Calculated properties

| compound | space group | functional | result |
|---|---|---|---|
| CdSnBi | C2/m | DFT-r2SCAN | density 6.86 g/cm³; energy above competing phases 47 meV/atom; cohesive energy 2.16 eV/atom |
| orthorhombic Al3 N1 O3 | #44 | r2SCAN+D4 | net magnetic moment 0.00 μB per atom |
| tetragonal Al1 Li2 O4 Sc1 | #119 | DFT-HSE06 | computed least direct gap 6.60 eV |
| monoclinic Li2 Se4 Si1 Zn1 | #14 | HSEsol | computed least direct gap 3.38 eV; density 3.83 g/cm³; energy above competing phases 32 meV/atom |
| tetragonal Li1 Na1 S1 | #129 | r2SCANh | formation energy -1.42 eV per atom |
| rhombohedral Br3 Cl14 P1 | #146 | r2SCAN+D3 | net magnetic moment 0.00 μB per atom |
| monoclinic Ge1 Rb2 Te4 Zn1 | #5 | DFT-r2SCAN | density 4.38 g/cm³; cohesive energy 2.71 eV/atom |
| VO(OH) | Pnma | DFT-r2SCAN | largest atomic moment 1.53 μB; magnetisation 0.67 T; lead of parallel spins over the best other order 4 meV per magnetic atom |
| rhombohedral K1 Mo1 O6 Ta1 | #146 | DFT-r2SCAN | electronic permittivity by r2SCAN 3.44 |
| orthorhombic zinc hexafluorogermanate | #43 | DFT-HSE06 | computed least direct gap 7.71 eV; density 3.60 g/cm³; energy above competing phases 54 meV/atom |
| Sr3Sb2Te2S4 | R-3m | r2SCAN+rVV10 | volume 28.6 Å³ per atom |
| hexagonal Bi1 Mg5 Pd3 | #193 | DFT-PBE | volume 19.4 Å³ per atom |